Calculated properties

Formula; Space group; System; Method; Remark; Result
MgS; F-43m; -; DFT-PBEsol; -; CBM effective mass 0.25 m_e
alpha-SnO; No. 129; under biaxial strain of +1.6% in the (100) plane, other dimensions fixed; DFT (LDA); without LO-TO splitting; highest Γ-point phonon frequency 455 cm-1
δ-NbN; -; -; DFT-PBEsol; -; avg. Fermi velocity vF 9.006 10⁵ m/s
zincblende GaAs; No. 216; -; DFT-PBEsol; doubtful: it includes the strain energy of another functional's geometry; energy relative to wurtzite -12.04 meV atom⁻¹